Calculations on GaPdY (space group Pnma, no. 62) (after r2SCAN structural relaxation, unit cell with b < a < c) with LAK + Boltzmann transport with a constant mean free path (remark: not checked against measurements) yield an orbital contribution to the transverse MR ratio (3-axis avg., B·λ = 100 T·nm) of 2.3 %, an orbital contribution to the transverse MR ratio (3-axis avg., B·λ = 1000 T·nm) of 50 %, an orbital Δρ∥/ρ0 averaged over three axes at Bℓ = 100 T·nm of 1.3 % and an orbital Δρ∥/ρ0 averaged over three axes at Bℓ = 1000 T·nm of 23 %.
Calculations on Rh6CaAs4 (space group P-6m2, no. 187) (r2SCAN-optimized geometry) with r²SCAN + Boltzmann transport with a constant mean free path (remark: not checked against measurements) yield an orbital contribution to the transverse MR ratio (3-axis avg., B·λ = 100 T·nm) of 1.4 %, an orbital contribution to the transverse MR ratio (3-axis avg., B·λ = 1000 T·nm) of 43 %, an orbital Δρ∥/ρ0 averaged over three axes at Bℓ = 100 T·nm of 0.85 % and an orbital Δρ∥/ρ0 averaged over three axes at Bℓ = 1000 T·nm of 17 %.
Calculations on CuBa (space group P63/mmc, no. 194) (r2SCAN-optimized geometry) with PBEsol + Boltzmann transport with a constant mean free path (remark: not checked against measurements; without dispersion, so weakly bound layers or chains may lie too far apart) yield an orbital contribution to the transverse MR ratio (3-axis avg., B·λ = 100 T·nm) of 4.0 %, an orbital contribution to the transverse MR ratio (3-axis avg., B·λ = 1000 T·nm) of 82 %, an orbital Δρ∥/ρ0 averaged over three axes at Bℓ = 100 T·nm of 1.9 % and an orbital Δρ∥/ρ0 averaged over three axes at Bℓ = 1000 T·nm of 26 %.
Calculations on AuCd-type PtMo (after r2SCAN structural relaxation, unit cell with b < a < c) with LAK + Boltzmann transport with a constant mean free path (remark: not checked against measurements) yield an orbital contribution to the transverse MR ratio (3-axis avg., B·λ = 100 T·nm) of 0.79 %, an orbital contribution to the transverse MR ratio (3-axis avg., B·λ = 1000 T·nm) of 24 %, an orbital Δρ∥/ρ0 averaged over three axes at Bℓ = 100 T·nm of 0.24 % and an orbital Δρ∥/ρ0 averaged over three axes at Bℓ = 1000 T·nm of 5.5 %.
With r²SCAN + Boltzmann transport with a constant mean free path, we obtain for SrNi12B6 (space group R-3m) (r2SCAN structure) (remark: not checked against measurements) an orbital contribution to the transverse MR ratio (3-axis avg., B·λ = 100 T·nm) of 2.4 %, an orbital contribution to the transverse MR ratio (3-axis avg., B·λ = 1000 T·nm) of 47 %, an orbital Δρ∥/ρ0 averaged over three axes at Bℓ = 100 T·nm of 1.1 % and an orbital Δρ∥/ρ0 averaged over three axes at Bℓ = 1000 T·nm of 22 %.
Calculations on MgY2Ge2 (space group P4/mbm, no. 127) (r2SCAN-optimized geometry) with r²SCAN with spin–orbit coupling + Boltzmann transport with a constant mean free path (remark: not checked against measurements) yield an orbital contribution to the transverse MR ratio (3-axis avg., B·λ = 100 T·nm) of 2.9 %, an orbital contribution to the transverse MR ratio (3-axis avg., B·λ = 1000 T·nm) of 73 %, an orbital Δρ∥/ρ0 averaged over three axes at Bℓ = 100 T·nm of 0.89 % and an orbital Δρ∥/ρ0 averaged over three axes at Bℓ = 1000 T·nm of 16 %.
With r²SCAN + Boltzmann transport with a constant mean free path, we obtain for Rh5Zr3 (space group Cmcm, no. 63) (structure optimized with r2SCAN, axes chosen so that a > c > b) (remark: not checked against measurements) an orbital contribution to the transverse MR ratio (3-axis avg., B·λ = 100 T·nm) of 1.8 %, an orbital contribution to the transverse MR ratio (3-axis avg., B·λ = 1000 T·nm) of 35 %, an orbital Δρ∥/ρ0 averaged over three axes at Bℓ = 100 T·nm of 0.69 % and an orbital Δρ∥/ρ0 averaged over three axes at Bℓ = 1000 T·nm of 17 %.
Calculations on Sn2RhCa (space group Cmcm, no. 63) (at the r2SCAN equilibrium geometry, lattice constants ordered a < c < b) with r²SCAN with spin–orbit coupling + Boltzmann transport with a constant mean free path (remark: not checked against measurements) yield an orbital contribution to the transverse MR ratio (3-axis avg., B·λ = 100 T·nm) of 2.1 %, an orbital contribution to the transverse MR ratio (3-axis avg., B·λ = 1000 T·nm) of 43 %, an orbital Δρ∥/ρ0 averaged over three axes at Bℓ = 100 T·nm of 0.55 % and an orbital Δρ∥/ρ0 averaged over three axes at Bℓ = 1000 T·nm of 10 %.
Calculations on Cd2PtBa (space group Cmcm, no. 63) (at the r2SCAN equilibrium geometry, lattice constants ordered a < c < b) with PBEsol + Boltzmann transport with a constant mean free path (remark: not checked against measurements) yield an orbital contribution to the transverse MR ratio (3-axis avg., B·λ = 100 T·nm) of 3.1 %, an orbital contribution to the transverse MR ratio (3-axis avg., B·λ = 1000 T·nm) of 73 %, an orbital Δρ∥/ρ0 averaged over three axes at Bℓ = 100 T·nm of 1.7 % and an orbital Δρ∥/ρ0 averaged over three axes at Bℓ = 1000 T·nm of 25 %.
With r²SCAN with spin–orbit coupling + Boltzmann transport with a constant mean free path, we obtain for C15 Pt2Ca (r2SCAN-optimized geometry) (remark: not checked against measurements) an orbital contribution to the transverse MR ratio (3-axis avg., B·λ = 100 T·nm) of 1.2 %, an orbital contribution to the transverse MR ratio (3-axis avg., B·λ = 1000 T·nm) of 46 %, an orbital Δρ∥/ρ0 averaged over three axes at Bℓ = 100 T·nm of 0.80 % and an orbital Δρ∥/ρ0 averaged over three axes at Bℓ = 1000 T·nm of 23 %.
Calculations on Rb5Cd2Tl11 (space group Amm2) (r2SCAN structure, axes a < c < b) with LAK + Boltzmann transport with a constant mean free path (remark: not checked against measurements) yield an orbital contribution to the transverse MR ratio (3-axis avg., B·λ = 100 T·nm) of 5.4 %, an orbital contribution to the transverse MR ratio (3-axis avg., B·λ = 1000 T·nm) of 130 %, an orbital Δρ∥/ρ0 averaged over three axes at Bℓ = 100 T·nm of 3.8 % and an orbital Δρ∥/ρ0 averaged over three axes at Bℓ = 1000 T·nm of 36 %.
Calculations on Sn2Au2Ba (space group P4/nmm, no. 129) (r2SCAN-optimized geometry) with r²SCAN + Boltzmann transport with a constant mean free path (remark: not checked against measurements) yield an orbital contribution to the transverse MR ratio (3-axis avg., B·λ = 100 T·nm) of 3.3 %, an orbital contribution to the transverse MR ratio (3-axis avg., B·λ = 1000 T·nm) of 66 %, an orbital Δρ∥/ρ0 averaged over three axes at Bℓ = 100 T·nm of 1.5 % and an orbital Δρ∥/ρ0 averaged over three axes at Bℓ = 1000 T·nm of 19 %.
Calculations on OsHfSi (space group P-62m, no. 189) (r2SCAN-optimized geometry) with r²SCAN with spin–orbit coupling + Boltzmann transport with a constant mean free path (remark: not checked against measurements) yield an orbital contribution to the transverse MR ratio (3-axis avg., B·λ = 100 T·nm) of 2.1 %, an orbital contribution to the transverse MR ratio (3-axis avg., B·λ = 1000 T·nm) of 59 %, an orbital Δρ∥/ρ0 averaged over three axes at Bℓ = 100 T·nm of 1.1 % and an orbital Δρ∥/ρ0 averaged over three axes at Bℓ = 1000 T·nm of 19 %.
With PBEsol + Boltzmann transport with a constant mean free path, we obtain for InLi2 (space group Cmcm, no. 63) (r²SCAN geometry, c < a < b setting) (remark: not checked against measurements) an orbital contribution to the transverse MR ratio (3-axis avg., B·λ = 100 T·nm) of 1.8 %, an orbital contribution to the transverse MR ratio (3-axis avg., B·λ = 1000 T·nm) of 36 %, an orbital Δρ∥/ρ0 averaged over three axes at Bℓ = 100 T·nm of 0.47 % and an orbital Δρ∥/ρ0 averaged over three axes at Bℓ = 1000 T·nm of 12 %.
Calculations on GaPtZr (space group P-62c, no. 190) (r2SCAN-optimized geometry) with r²SCAN with spin–orbit coupling + Boltzmann transport with a constant mean free path (remark: not checked against measurements) yield an orbital contribution to the transverse MR ratio (3-axis avg., B·λ = 100 T·nm) of 2.8 %, an orbital contribution to the transverse MR ratio (3-axis avg., B·λ = 1000 T·nm) of 91 %, an orbital Δρ∥/ρ0 averaged over three axes at Bℓ = 100 T·nm of 0.95 % and an orbital Δρ∥/ρ0 averaged over three axes at Bℓ = 1000 T·nm of 19 %.
With r²SCAN with spin–orbit coupling + Boltzmann transport with a constant mean free path, we obtain for Pd7Se2 (space group P21/c, no. 14) (after r2SCAN structural relaxation, unit cell with b < a < c) (remark: not checked against measurements) an orbital contribution to the transverse MR ratio (3-axis avg., B·λ = 100 T·nm) of 3.3 %, an orbital contribution to the transverse MR ratio (3-axis avg., B·λ = 1000 T·nm) of 78 %, an orbital Δρ∥/ρ0 averaged over three axes at Bℓ = 100 T·nm of 1.9 % and an orbital Δρ∥/ρ0 averaged over three axes at Bℓ = 1000 T·nm of 37 %.